H-covered In0.5Ga0.5P(001)-2×2, reaction Ga(CH3)3(g) + H* → Ga(CH3)2* + CH4(g) (exchange with a surface group; the molecule's C atom bonds to the surface group's H atom, and the rest of the molecule stays on the surface) at a surface P atom, one H on each dimer, 1.28 nm² cell by transition-state theory on HSE06-D3(BJ)//r²SCAN+rVV10 (remark: not checked against measurements; one random arrangement of the alloy) → log10 r (r in s⁻¹ per free site), from the gas phase at 1 Torr and 400 °C 1.0, log10 r (r in s⁻¹ per free site), from the gas phase at 1 Torr and 550 °C 0.9, log10 r (r in s⁻¹ per free site), from the gas phase at 1 Torr and 700 °C 0.9, log10 of the rate constant in s⁻¹ from the adsorbed state at 400 °C 5.5, log10 of the rate constant in s⁻¹ from the adsorbed state at 550 °C 6.8, log10 of the rate constant in s⁻¹ from the adsorbed state at 700 °C 7.7